* RbMgAlCl₆ in No. 163: r²SCAN+rVV10 electric field gradient (EFG) Vzz at chlorine nuclei 9.30 ×10²¹ V/m², EFG asymmetry parameter η at the Cl site 0.79, magnitude of e²qQ/h at the Cl site 18.4 MHz, highest NQR transition frequency for Cl 10.1 MHz
* Hf₂MoRu in No. 123: r2SCAN meta-GGA free-carrier plasma energy without interband screening 6.55 eV, smallest principal value of unscreened ħω_p 6.28 eV, lowest volume plasmon energy Ep 11.75 eV, solar energy absorption of an opaque layer 38 %, T_vis of a 10 nm film 22 %, width of the photon-energy range with hyperbolic dispersion 0.00 eV